| Crystal | Symmetry | Method | Remark | ΔEf [eV per atom] | measured |
|---|---|---|---|---|---|
| breithauptite (nickel monoantimonide) | P6₃/mmc, No. 194 | LDA | - | -0.19 | formation enthalpy -66.2 kJ/mol (γ) |
| HgZnTe₂ | P3m1, No. 156 | PBE | - | -0.28 | - |
| barium metaantimonate (BaSb₂O₆) | P-31m, No. 162 | PBEsol | doubtful: it includes the strain energy of another functional's geometry | -2.00 | - |
| tungsten diphosphide (WP₂) | Cmc2₁, No. 36 | PET-MAD-S 1.6 (machine-learned potential) | - | -0.40 | - |